Computed values

triclinic AgAuN$_4$Te$_2$ in P-1, no. 2
functional: HSE06+D3
remark: without LO-TO splitting
highest-frequency Γ mode without LO–TO splitting: 2545 cm-1

orthorhombic O$_7$TaY$_3$ in Cmcm, no. 63
functional: HSE06 hybrid DFT
theoretical lowest direct band-gap energy E$_{dir}$: 5.268 eV